Simulation summary

Task: estimate the DFT-PBEsol result for a neutral Pd-on-Sb antisite (4-fold site) in Ca2Pd4AgSb3 (P-4m2) (30-atom cell, from the pure elements).
Answer: defect formation energy 1.52 eV

Q: What does DFT-PBEsol give for zinc-site mercury in BaAg2Zn2 (I4/mmm) (1 of 10 replaced)?
A: The substitution energy is -0.42 eV.

Q: What does GAM give for gallium-site cadmium in Cu2InGaSe4 (I-42m) (1 of 4 replaced)?
A: The calculated gap between filled and empty levels is 0.000 eV.

Q: What does DFT-HSE06 give for germanium-site indium (site 1 of 3) in La2Cu3MnGe4 (C222) (1 of 12 replaced) (remark: doubtful: it includes the strain energy of another functional's geometry)?
A: The substitution energy is 0.34 eV.

Q: What does r2SCAN+SOC give for Nb2N3 (Pnma)?
A: The density of states within about 0.4 eV of the Fermi level is 0.267 states/eV per atom.

Task: estimate the r2SCAN+SOC result for Ba2Au3Zn4Sn (C222).
Answer: density of states within about 0.4 eV of the Fermi level 0.458 states/eV per atom

Task: estimate the DFT-PBEsol result for titanium-site yttrium in cubic dititanium carbide (1 of 32 replaced).
Answer: density of states within about 0.4 eV of the Fermi level 0.543 states/eV per atom

Q: What does TPSSh give for antimony-site silicon in Ti2FePtSb2 (Fdd2) (1 of 8 replaced)?
A: The calculated gap between filled and empty levels is 0.000 eV and the net spin moment of the cell is 1 μB.

Task: estimate the DFT-PBEsol result for a neutral copper vacancy in La2Cu3Al (P63/mmc) (36-atom cell, chemical potentials of the pure elements).
Answer: defect formation energy 1.08 eV

Task: estimate the evGW0@r2SCAN result for a neutral indium vacancy (site 1 of 4) in In4P3Sb (P1) (32-atom supercell) (remark: doubtful).
Answer: calculated widest gap near the Fermi level 0.283 eV and calculated gap between filled and empty levels 0.283 eV

Q: What does HISS give for a (100)-oriented Cs2TeCl4Br2 surface (I4/mmm) (3.8-Å-thick slab)?
A: The calculated band gap is 3.78 eV.

Task: estimate the DFT (LDA) result for a (100)-oriented PdAg8 surface (I4/mmm) (8.6-Å-thick slab) (remark: doubtful: it includes the strain energy of another functional's geometry).
Answer: surface energy 1.59 J/m²

Q: What does DFT-HSE06 give for a slab model of the (100) surface of BaRuZnP (~8 Å thick, indexed on the ordered crystal's axes, outermost Ru replaced by Fe)?
A: The calculated band gap is 0.00 eV.

Task: estimate the BLYP result for a (10-10)-oriented La6RhSn2 surface (P-62m) (22.0-Å-thick slab) (remark: doubtful: it includes the strain energy of another functional's geometry).
Answer: surface energy 0.57 J/m²

Task: estimate the HSEsol result for ThCr2Si2-type TbFe2Ge2 (I4/mmm).
Answer: calculated band gap 0.00 eV

Q: What does DFT (LDA) give for a slab model of the (11-20) surface of CuCoS2 (~12 Å thick, indexed on the ordered crystal's axes, outermost Co replaced by Ni)?
A: The density of states within about 0.2 eV of the Fermi level is 0.279 states/eV per atom.

Q: What does GW (G0W0@r2SCAN) give for a neutral Xe interstitial in In2TeSe (P-3m1) (32-atom cell)?
A: The calculated widest gap near the Fermi level is 0.650 eV and the calculated gap between filled and empty levels is 0.650 eV.

Task: estimate the r2SCAN+rVV10 result for a (100)-oriented ZrNi2Si2 surface (P4/nmm) (3.8-Å-thick slab).
Answer: density of states within about 0.2 eV of the Fermi level 0.586 states/eV per atom

Task: estimate the DFT-r2SCAN result for SrCaAg4Al4 (Imma) (remark: doubtful: the k-mesh, or the interpolation on it, may be too coarse).
Answer: lattice constant a 6.229 Å, lattice constant b 6.240 Å and lattice constant c 21.95 Å

Task: estimate the mBJ result for the neutral fluorine interstitial in Mg2Cd4S3Se3 (P2/m) (24-atom supercell).
Answer: net spin moment of the cell 1 μB and largest spin moment on one atom 0.366 μB

Task: estimate the DFT-r2SCAN result for a neutral niobium antisite on the lithium site in Li2BaNb2O7 (I4/mmm) (24-atom supercell) (remark: doubtful: the moment doesn't fit the electron count, so bands are partly filled on this k-mesh).
Answer: net spin moment of the cell 0.751 μB and largest spin moment on one atom 0.273 μB

Task: estimate the DFT-PBEsol result for a neutral lanthanum vacancy in La2RuZn3 (R-3m) (24-atom cell, chemical potentials of the pure elements).
Answer: defect formation energy 1.18 eV

Task: estimate the DFT-PBEsol result for calcium-site indium in a sheet of CaTlBr3 (1 of 6 replaced).
Answer: electron affinity 4.48 eV

Task: estimate the DFT-HSE06 result for the (100) surface of AuAsO4 (I-4) (12.1 Å film).
Answer: surface energy 0.35 J/m²

Task: estimate the r2SCAN+D3(BJ)-ATM result for a neutral titanium vacancy (12-fold site) in TiW (R3) (supercell of 32 atoms, under tungsten-rich conditions) (remark: doubtful: it includes the strain energy of another functional's geometry).
Answer: defect formation energy 3.18 eV

Q: What does DFT (LDA) give for Ag6SbAsO8 (P23)?
A: The density of states within about 0.4 eV of the Fermi level is 0.376 states/eV per atom.

Task: estimate the DFT-r2SCAN result for Zn4SeTe2S (Cm).
Answer: volume 24.5 Å³ per atom

Q: What does r2SCAN+rVV10 give for Sb substituting for Se (site 2 of 3) in a sheet of CuNb2Se6 (1 in 18) (remark: doubtful)?
A: The work function is 5.31 eV.

Q: What does DFT-r2SCAN give for bismuth-site cadmium in Pd9Al2Bi (P4/mmm) (1 of 4 replaced)?
A: The substitution energy is -0.51 eV.

Q: What does PBEsol+DMFT give for TaNbC2 (P-6m2)?
A: The largest lasting moment of a d shell in the paramagnet is 0.018 μB and the largest instantaneous moment of a d shell is 1.660 μB.

Q: What does r2SCAN+SOC give for a (11-20)-oriented BaCuSi surface (P-6m2) (12.3-Å-thick slab)?
A: The calculated band gap is 0.00 eV.

Task: estimate the DFT-PBEsol result for a slab model of the (110) surface of Ca3Mg2Al (≈11-Å-thick layer).
Answer: density of states within about 0.2 eV of the Fermi level 0.847 states/eV per atom